First-principles data

Crystal  Method  Ti-N bond length in the transition state (breaking bond) [angstrom]  ν‡ (magnitude of the imaginary frequency, fixed slab) [cm^-1]  Transition-state net Bader charge of the adsorbate [e]  E_ZPE(TS) − E_ZPE(IS) [eV]
reaction Ti(N(CH3)2)CpN* → Ti(N(CH3)2)(Cp)* + N* on N/Ti-terminated TiN(100)  rev-vdW-DF2  3.06  119  -0.56  -0.05